Calculated properties

[r²SCAN] Y2ZnIn (Fm-3m), neutral Y vacancy, 32-atom cell: average nearest-neighbor outward relaxation at the defect site = -0.061 angstrom, largest host-atom relaxation distance = 0.091 angstrom
[r²SCAN] orthorhombic TaRuPtPd (Pmmm), neutral Ru_Ta defect, supercell of 32 atoms: average nearest-neighbor outward relaxation at the defect site = -0.011 angstrom, largest host-atom relaxation distance = 0.029 angstrom
[r²SCAN] orthorhombic Ga2Al2P3Sb (Amm2), neutral V_Ga defect (next to 2 P and 2 Sb), supercell of 32 atoms: average nearest-neighbor outward relaxation at the defect site = -0.257 angstrom, largest host-atom relaxation distance = 0.492 angstrom
[r²SCAN] YCu6Ge2 (P4/mmm), neutral Y vacancy, 36-atom cell: average nearest-neighbor outward relaxation at the defect site = -0.015 angstrom, largest host-atom relaxation distance = 0.041 angstrom